formula & case & theory & largest local spin magnetic moment μ$_{spin}$ [μB] & E(ε) − E(0) [meV per atom] & axial stress under uniaxial loading (tensile positive) [GPa] \\
\hline
matlockite-type gadolinium oxide chloride & [001] axis strained uniaxially by -3% & PBEsol & 6.781 & 3.639 & -2.275 \\